[PBEsol] tetragonal CaCu4Zn2 in I4/mmm: elastic constant C33 = 186.7 GPa, elastic constant C44 = 29.30 GPa, Poisson's ratio ν_H in the Hill approximation = 0.336, polycrystalline longitudinal sound velocity = 4.580 km s⁻¹, shear sound speed (polycrystalline) = 2.276 km s⁻¹, elastic-constant Debye temperature T_D = 313.1 K
[PBEsol] tetragonal Ni7GaP2 in I4/mmm: elastic constant C33 = 298.9 GPa, elastic constant C44 = 101.2 GPa, Poisson's ratio ν_H in the Hill approximation = 0.326, polycrystalline longitudinal sound velocity = 6.331 km s⁻¹, shear sound speed (polycrystalline) = 3.219 km s⁻¹, elastic-constant Debye temperature T_D = 478.4 K
[HSE06] tetragonal MoNi4 in I4/m: elastic constant C33 = 320.8 GPa, elastic constant C44 = 133.7 GPa, Poisson's ratio ν_H in the Hill approximation = 0.331, polycrystalline longitudinal sound velocity = 6.151 km s⁻¹, shear sound speed (polycrystalline) = 3.095 km s⁻¹, elastic-constant Debye temperature T_D = 461.2 K
[HSE06] tetragonal K2MnF5 in P4/mmm (remark: not the ground state; doubtful: two programs disagree under PBEsol): elastic constant C33 = 95.98 GPa, Poisson's ratio ν_H in the Hill approximation = 0.336
[PBEsol] tetragonal Pt2AuZn3 in P4/mmm: elastic constant C33 = 194.8 GPa, elastic constant C44 = 60.60 GPa, Poisson's ratio ν_H in the Hill approximation = 0.375, polycrystalline longitudinal sound velocity = 3.995 km s⁻¹, shear sound speed (polycrystalline) = 1.785 km s⁻¹, elastic-constant Debye temperature T_D = 246.2 K
[PBEsol] Mg6InAl in P4/mmm: elastic constant C33 = 73.23 GPa, elastic constant C44 = 13.44 GPa, Poisson's ratio ν_H in the Hill approximation = 0.326
[PBEsol] tetragonal YCo4Sn2Ge4 in I-42m: elastic constant C33 = 241.5 GPa, elastic constant C44 = 72.49 GPa, Poisson's ratio ν_H in the Hill approximation = 0.285, polycrystalline longitudinal sound velocity = 5.316 km s⁻¹, shear sound speed (polycrystalline) = 2.914 km s⁻¹, elastic-constant Debye temperature T_D = 383.9 K
[r²SCAN] Sr6ZnBi2 in P-62m: elastic constant C33 = 38.52 GPa, elastic constant C44 = 19.91 GPa, Poisson's ratio ν_H in the Hill approximation = 0.240, polycrystalline longitudinal sound velocity = 3.100 km s⁻¹, shear sound speed (polycrystalline) = 1.812 km s⁻¹, elastic-constant Debye temperature T_D = 176.7 K